## Sr2C3 (Pnnm)
r2SCAN results
formation energy: -0.23 eV per atom

## Mg2NiAu4 (I4/mmm)
r2SCAN results
formation energy: -0.34 eV per atom

## SrAl2P2 (R-3m)
r²SCAN+SOC results
formation energy: -0.86 eV per atom

## Be5CdTe6 (P31m)
optPBE-vdW results
formation energy: -0.38 eV per atom

## Ti2NbAl9 (Fmmm)
BEEF-vdW results
formation energy: -0.42 eV per atom

## Cd8S3SeTe4 (P3m1)
PBEsol results
formation energy: -0.46 eV per atom

## NbCoSi2 (P4/nmm)
optB86b-vdW results
remark: doubtful: it includes the strain energy of another functional's geometry
formation energy: -0.54 eV per atom

## Nb2AuB2 (Cmmm)
r²SCAN+SOC results
formation energy: -0.60 eV per atom

## In2HfO5 (Cmcm)
LDA results
remark: doubtful: it includes the strain energy of another functional's geometry
formation energy: -2.62 eV per atom

## Mo2PtNi (Pmm2)
HSE06 results
remark: doubtful: it includes the strain energy of another functional's geometry
formation energy: -0.11 eV per atom

## defect chalcopyrite CdAl2Te4 (I-4)
PET-OMat-S (machine-learned potential) results
formation energy: -0.48 eV per atom

## Ta2Ir (I4/mmm)
r2SCAN results
formation energy: -0.36 eV per atom

## CuGePS (R3m)
r2SCAN results
formation energy: -0.30 eV per atom

## Na2N3I (P4/mbm)
PBEsol results
formation energy: -0.55 eV per atom

## WVSe2Te2 (P3m1)
HSE06 results
remark: doubtful: it includes the strain energy of another functional's geometry
formation energy: -0.50 eV per atom

## Al2BNP2 (Cm)
HSE06 results
remark: doubtful: it includes the strain energy of another functional's geometry
formation energy: -0.65 eV per atom